Calculated properties

The (101) face of Cu₂MgSiTe₄ (I4̄2m, No. 121) was studied in r2SCAN+rVV10, where its surface formation energy equals 0.54 J/m².

Within r2SCAN+U+rVV10, the (100) face of CuReO₄ (I4̄, No. 82) is found to have a surface formation energy of 0.31 J/m².